{"compound": "trigonal Mn₃STe₂", "space_group": "P3m1", "system": "in the unit cell of Zn₃STe₂", "method": "HSE06 hybrid DFT", "remark": "doubtful", "calculated electronic band gap [eV]": 0.36}
{"compound": "LuN2", "space_group": "Fm-3m", "system": "on the lattice of NpN2", "method": "HSE06 hybrid DFT", "calculated electronic band gap [eV]": 0.00}